First-principles data

[DFT-HSE06] hexagonal GaN, O_N-Fᵢ complex, charge +1, spin 1/2, about C1 symmetry, nucleus: Ga with 4 N at 1.94 Å, 1.94 Å from the atom with the most spin (remark: this charge is never the stable one; the isotropic part lacks core polarization): principal ⁶⁹Ga hyperfine value (smallest in size) = -79.2 MHz, principal ⁶⁹Ga hyperfine value (middle in size) = -81.1 MHz, principal ⁶⁹Ga hyperfine value (largest in size) = -86.1 MHz